Simulation summary

HSE06 on r2SCAN geometries predicts that an In atom (bonded to 6 O at 2.08 to 2.45 Å) in amorphous InGaZnO4 of low density (5.53 g/cm³) (defect-free, quenched sample 2) (remark: such values missed their lab check, which had only other elements; a learned potential made the glass) has an indium-115 quadrupolar coupling C_Q of 261 MHz.

LAK on r2SCAN geometries predicts that an In atom (bonded to 6 O; 2.71 Å from the defect) at interstitial H (charge +1; as a hydroxyl; nearest metals In at 2.7 Å, In at 2.8 Å, In at 2.8 Å, Ga at 3.0 Å and In at 3.2 Å) in amorphous indium gallium oxide with an atomic In:Ga ratio of 3:1 (remark: such values missed their lab check, which had only other elements; a learned potential made the glass; includes a lasting rearrangement of the glass) has an indium-115 quadrupolar coupling C_Q of 174 MHz.

r2SCAN with semicore states gives an In atom (bonded to 6 O at 2.08 to 2.34 Å) in amorphous multicomponent oxide with In, Ga and Zn cations in a mole ratio of 2:1:1 (defect-free, melt-quenched sample 2) (remark: such values missed their lab check, which had only other elements; a learned potential made the glass) an indium-115 quadrupolar coupling C_Q of -165 MHz.

HSE06 on r2SCAN geometries predicts that an In atom (bonded to 5 O; 2.84 Å from the defect) at interstitial H (charge -1; as a hydroxyl; nearest metals In at 2.6 Å, In at 2.7 Å, In at 2.7 Å, In at 2.8 Å and In at 2.9 Å) in amorphous In2O3 (remark: such values missed their lab check, which had only other elements; a learned potential made the glass; it may ionize in a larger cell; metals trap two of the electrons, and in HSE06 such forms are almost never as stable as charge +1) has an indium-115 quadrupolar coupling C_Q of 175 MHz.

LAK on r2SCAN geometries gives an In atom (bonded to 5 O; 3.88 Å from the defect) at interstitial H (charge -1; as H on metal; nearest metals Zn at 1.7 Å, Ga at 1.7 Å, Zn at 2.3 Å, Zn at 2.7 Å and Ga at 3.1 Å) in amorphous In-Ga-Zn oxide (In:Ga:Zn = 4:1:1) (remark: such values missed their lab check, which had only other elements; a learned potential made the glass; usually not the lowest form at this charge; the sign means little, as η is near 1) an indium-115 quadrupolar coupling C_Q of 48 MHz.

r2SCAN predicts that an In atom (bonded to 5 O at 2.06 to 2.27 Å) in amorphous In-Ga oxide (In:Ga = 2:1) (defect-free, quenched sample 1) (remark: such values missed their lab check, which had only other elements; a learned potential made the glass) has an indium-115 quadrupolar coupling C_Q of -269 MHz and an electric-field-gradient (EFG) asymmetry η of 0.42.

r2SCAN gives an In atom (bonded to 5 O; to 6 O without the defect; 2.69 Å from the defect) at an O vacancy holding one H (charge +1; as H on metal; the missing O was bonded to 3 In and 1 Zn; nearest metals Zn at 2.0 Å, In at 2.1 Å, In at 2.2 Å, In at 2.7 Å and Zn at 2.8 Å) in amorphous In-Zn oxide (In:Zn = 1:3) (remark: such values missed their lab check, which had only other elements; a learned potential made the glass) an indium-115 quadrupolar coupling C_Q of 160 MHz and an electric-field-gradient (EFG) asymmetry η of 0.29.

LAK on r2SCAN geometries gives an In atom (neighbours O at 2.05, 2.14 and 2.15 Å; H at 1.80 and 2.18 Å; nearest metal Zn at 3.25 Å; 1.8 Å from the defect) at an O vacancy holding two H (charge 0; as two H on metals; the missing O was bonded to 2 In and 1 Ga; nearest metals In at 1.8 Å, Ga at 2.1 Å, In at 2.4 Å, Ga at 3.1 Å and Zn at 3.4 Å) in amorphous multicomponent oxide with In, Ga and Zn cations in a mole ratio of 3:1:2 (remark: such values missed their lab check, which had only other elements; a learned potential made the glass; includes a lasting rearrangement of the glass) an indium-115 quadrupolar coupling C_Q of -230 MHz and an electric-field-gradient (EFG) asymmetry η of 0.46.

LAK on r2SCAN geometries predicts that an In atom (bonded to 5 O; 3.23 Å from the defect) at an O vacancy holding one H (charge -1; as H on metal; the missing O was bonded to 2 In and 1 Zn; nearest metals Ga at 1.1 Å, Zn at 1.8 Å, Zn at 2.0 Å, In at 3.3 Å and Zn at 3.4 Å) in amorphous multicomponent oxide with In, Ga and Zn cations in a mole ratio of 3:1:1 (remark: such values missed their lab check, which had only other elements; a learned potential made the glass; it may ionize in a larger cell; metals trap two of the electrons, and in HSE06 such forms are almost never as stable as charge +1) has an indium-115 quadrupolar coupling C_Q of 171 MHz.

LAK on r2SCAN geometries gives an In atom (bonded to 6 O at 2.11 to 2.28 Å) in amorphous multicomponent oxide with In, Ga and Zn cations in a mole ratio of 2:2:1 (defect-free, melt-quenched sample 3) (remark: such values missed their lab check, which had only other elements; a learned potential made the glass) an indium-115 quadrupolar coupling C_Q of 106 MHz.

HSE06 on r2SCAN geometries gives an In atom (bonded to 6 O; 3.93 Å from the defect) at interstitial H (charge -1; as H on metal; nearest metals Zn at 1.7 Å, In at 1.8 Å, Zn at 2.5 Å, In at 2.8 Å and Zn at 3.3 Å) in amorphous indium zinc oxide with an atomic In:Zn ratio of 1:1 (remark: such values missed their lab check, which had only other elements; a learned potential made the glass; usually not the lowest form at this charge) an indium-115 quadrupolar coupling C_Q of 181 MHz.